Computed values

## (110) Au4Ca5Ge surface in P4/mmm, 5.0 Å thick film
r²SCAN+SOC results
remark: doubtful: it includes the strain energy of another functional's geometry
surface energy: 0.68 J/m²

## MgCd5S2Se4 in R3, In substituting for Cd (next to 1 S and 3 Se), 1 in 10
DFT (r2SCAN) results
a-axis length: 7.390 Å
lattice constant c: 21.00 Å
average bond length at the dopant site (4 nearest neighbors): 2.717 Å
volumetric strain based on volume per atom: 1.440 %

## BaYB12 in Fm-3m, K substituting for Ba, 1 in 4
DFT-PBEsol results
DOS within ~0.4 eV of EF: 0.064 states/eV per atom

## Sc2SbSe in Pnma
DFT (LDA) results
remark: doubtful: it includes the strain energy of another functional's geometry
formation energy from the elements: -1.37 eV/atom

## InPt6Nb in P4/mmm, Ta on the Nb site, site fraction 1/4
GAM results
remark: doubtful: it includes the strain energy of another functional's geometry
substitutional energy: -0.25 eV

## SnCu2Te3 in Cm, As on the Sn site, site fraction 1/5
hybrid DFT (HSE06) results
DOS within ~0.4 eV of EF: 0.170 states/eV per atom

## RhFeAs2 in Pmn21
PET-OMat-S (machine-learned potential) results
cell volume per atom: 14.7 A^3/atom

## Nb2TaGe6 in C222
OFR2 results
DOS within ~0.4 eV of EF: 0.341 states/eV per atom

## (010) PdCs2Te2 surface in Immm, 12.3 Å thick film
DFT-PBEsol results
EA: 3.58 eV

## Ge2Bi2Se5 in P-3m1
DFT (LDA) results
minimum optical phonon frequency ω_min at the Γ point (imaginary modes negative): 33.16 cm⁻¹

## (100) In2Au3Pd4 surface in C2/m, 8.3 Å thick film
DFT (r2SCAN) results
theoretical energy gap: 0.00 eV

## Sn3Ge8Si3 in Cm
DFT-PBEsol results
remark: doubtful: it relaxed to a cell whose proportions differ from the given one's by over 8%
DOS within ~0.4 eV of EF: 0.100 states/eV per atom

## (11-20) InAg2Au3 surface in P-6m2, 5.9 Å thick film
DFT-PBEsol results
remark: doubtful
DOS within ~0.2 eV of EF: 0.362 states/eV per atom

## La3BiIn4O12 in Pm
hybrid DFT (HSE06) results
mean separation ⟨d⟩ between bismuth and its 8 closest neighbors: 2.658 Å
mean separation ⟨d⟩ between lanthanum and its 8 closest neighbors: 2.604 Å

## (11-20) SrHOBr surface in P63mc, 8.3 Å thick film
hybrid DFT (HSE06) results
ionization energy: 7.01 eV

## Ta5MoN6 in P31m, neutral Ta vacancy (6-fold site), 36-atom cell, from the pure elements
DFT (r2SCAN) results
defect formation enthalpy ΔHf: 1.90 eV

## NiCoTaSi3 in R3m, Mn on the Co site, site fraction 1/4
r²SCAN+rVV10 results
DOS within ~0.4 eV of EF: 0.260 states/eV per atom

## Sc6ZnSe5 in C2/m, (010) surface, 17.2 Å film
DFT (r2SCAN) results
⟨dNN⟩: 2.653 Å
vertical distance between the film's topmost and bottommost nuclei: 15.66 Å
minimum interatomic distance: 2.506 Å

## ordered Zr0.5Ti1.5VC3 in C2/m, Pb on the vanadium site, site fraction 1/6
hybrid DFT (HSE06) results
DOS within ~0.4 eV of EF: 0.223 states/eV per atom

## (100) WTi5Ge2Si2 surface in Cmmm, 5.3 Å thick film
DFT (r2SCAN) results
DOS within ~0.2 eV of EF: 0.912 states/eV per atom

## CrLiBr4, neutral Cr on the Li site in a sheet, supercell of 36 atoms
DFT (r2SCAN) results
E_vac − EF: 5.35 eV

## (010) ZnHg2SeTe2 surface in Cm, 4.4 Å thick film
HSE03 results
EA: 3.53 eV

## SnHfS3Se in Imm2, P on the S site (site 1 of 3), site fraction 1/12
SCAN results
remark: doubtful
M_tot per cell: 0.333 μ_B
largest single-site spin moment (m_max): 0.099 μ_B

## B2 VRu in Pm-3m
PBEsol+DMFT results
largest long-lived d-shell local moment in the paramagnetic state: 0.434 μ_B
max. instantaneous d moment: 1.887 μ_B
mass enhancement factor: 1.370